{"formula": "BaPa2P4", "sg": "I-42d, tetragonal", "xc": "PBEsol", "formation energy from the elements [eV/atom]": -1.06}
{"formula": "δ3-MoN", "xc": "r2SCAN", "formation energy from the elements [eV/atom]": -0.51, "measured": "MoN (phase not stated): formation enthalpy = -17 kcal/mol"}
{"formula": "Li3PaO4", "sg": "Pm-3n", "xc": "r2SCAN", "formation energy from the elements [eV/atom]": -2.67}
{"formula": "Ni9Te8", "sg": "P-6m2, hexagonal", "xc": "r2SCAN", "formation energy from the elements [eV/atom]": -0.08}
{"formula": "ordered W0.5Mo0.5Te2", "sg": "Pmma, orthorhombic", "xc": "vdW-DF-cx", "formation energy from the elements [eV/atom]": -0.16}
{"formula": "Na2HfP2", "sg": "P-3m1, trigonal", "xc": "r2SCAN", "formation energy from the elements [eV/atom]": -0.78}
{"formula": "SrCa3Se2S2", "sg": "I4/mmm", "xc": "r2SCAN+rVV10", "formation energy from the elements [eV/atom]": -2.39}
{"formula": "Rh2Pd6ZnIn7", "sg": "Fd-3m, cubic", "xc": "r2SCAN+rVV10", "formation energy from the elements [eV/atom]": -0.55}
{"formula": "Al2GeSiTe2", "sg": "P-3m1", "xc": "r2SCAN+D4", "formation energy from the elements [eV/atom]": -0.31}
{"formula": "K3Ti2ON3", "sg": "Pnma, orthorhombic", "xc": "r2SCAN", "formation energy from the elements [eV/atom]": -1.35}
{"formula": "Mn9Al", "sg": "P4/mmm", "xc": "r2SCAN", "formation energy from the elements [eV/atom]": -0.05}
{"formula": "BeGaAl2GeN5", "sg": "C2221", "xc": "r2SCAN", "formation energy from the elements [eV/atom]": -1.05}
{"formula": "Y5Hf3N8", "sg": "R-3m, rhombohedral", "xc": "r2SCAN", "formation energy from the elements [eV/atom]": -1.97}
{"formula": "PtS2", "sg": "R-3m, rhombohedral", "xc": "HSE06+D3", "formation energy from the elements [eV/atom]": -0.40, "measured": "PtS2 (P-3m1): formation enthalpy = -108.8 kJ/mol, or -0.3759 eV/atom"}
{"formula": "CsAlMo2O8", "sg": "P-3m1", "xc": "r2SCAN+rVV10", "formation energy from the elements [eV/atom]": -2.46}
{"formula": "ordered ZrSe0.5S0.5", "sg": "P4_2/mmc, tetragonal", "case": "spin-paired calculation", "xc": "r2SCAN", "formation energy from the elements [eV/atom]": -1.47}